monoclinic ZrO₂ (P2₁/c), baddeleyite lattice, a < b < c, β = 99°, stretched along [001], other σij = 0 by r²SCAN (remark: past the peak, where the crystal may have given way) -> Zr-O bond length (most elongated bond of this type) under a tensile strain of 8.4% 2.558 Å